Computed values

We ran LDA on the OPb2Ti6 (10-10) surface [P-3m1] (film thickness 10.3 Å) and found that its E_vac − EF is 4.3 eV.
We ran LDA on a Cl dopant on a S site (next to 2 Hf and 1 Zr) in a sheet of HfS6TiZr (5.56% Cl doping) (remark: doubtful) and found that its E_vac − EF is 5.5 eV.
When the CoU (110) surface [I213] (film thickness 13.2 Å) is calculated with SOGGA, the E_vac − EF is 3.4 eV.
When the AsPdRh (10-10) surface [P-62m] (film thickness 22.3 Å) is calculated with HSE06, the E_vac − EF is 4.7 eV.
When the SnTi2V (110) surface [P4/mmm] (film thickness 4.7 Å) is calculated with PBEsol, the E_vac − EF is 4.6 eV.
When the Mo2NbW (100) surface [Immm] (film thickness 9.5 Å) is calculated with PBEsol, the E_vac − EF is 4.1 eV.
We ran HSE06 on the AlAu3Pd4 (100) surface [I4/mmm] (film thickness 6.1 Å) and found that its E_vac − EF is 5.0 eV.
We ran PBEsol on the CeCoGe (100) surface [P4/nmm] (film thickness 6.1 Å) and found that its E_vac − EF is 2.8 eV.
When the (001) surface of Rh2Si [Pnma] (11.1 Å film) is calculated with PBEsol, the E_vac − EF is 4.8 eV.
When the AgAl6CuNi2 (11-20) surface [P3m1] (film thickness 8.2 Å) is calculated with mBEEF, the E_vac − EF is 4.7 eV.
We ran LDA on the Ca6NiSb2 (10-10) surface [P-62m] (film thickness 14.2 Å) and found that its E_vac − EF is 3.0 eV.
When the (001) surface of NiCu [I41/amd] (5.2 Å film) is calculated with r²SCAN, the E_vac − EF is 4.8 eV.
We ran PBEsol+SOC on the CeNaSe2 (11-20) surface [R-3m] (film thickness 12.7 Å) and found that its E_vac − EF is 3.0 eV.
We ran PBEsol on the Cr2Fe5 (101) surface [I4/mmm] (film thickness 8.4 Å) (remark: doubtful) and found that its E_vac − EF is 4.2 eV.
We ran PBEsol on the Mo3Nb2Ti (010) surface [Amm2] (film thickness 4.6 Å) and found that its E_vac − EF is 4.5 eV.
We ran SOGGA on the Au2BaBiSb (100) surface [P4/nmm] (film thickness 7.4 Å) and found that its E_vac − EF is 3.9 eV.
When a sheet of Pt3TiTeSe7 [Cm] (2 layers) is calculated with rVV10 (remark: doubtful), the E_vac − EF is 5.3 eV.
When the (010) surface of HfTiNiSi3 [Amm2] (7.4 Å film) is calculated with optB86b-vdW, the E_vac − EF is 4.5 eV.
We ran PBEsol on the GeLaRh (001) surface [C2/m] (film thickness 20.7 Å) and found that its E_vac − EF is 2.5 eV.
We ran HSE06 on a thin film exposing the (110) face of Cu2LaSbSn (t_film ≈ 9 Å, surface ∥ parent {100}_tet, Ag replacing the outermost Cu) and found that its E_vac − EF is 3.9 eV.
When the Ag4Cu (110) surface [P4/mmm] (film thickness 8.1 Å) is calculated with r²SCAN, the E_vac − EF is 4.3 eV.
When a (10-10) film of Sc2Co3Al (about 9 Å thick (on the ordered crystal's own axes)) is calculated with HSE06 (remark: doubtful), the E_vac − EF is 3.6 eV.
When the NbPTa2 (010) surface [Cmcm] (film thickness 9.6 Å) is calculated with PBEsol, the E_vac − EF is 4.4 eV.
We ran r2SCAN+rVV10 on the (110) surface of Zr5TiZn4 [P4/mmm] (9.2 Å film) and found that its E_vac − EF is 4.1 eV.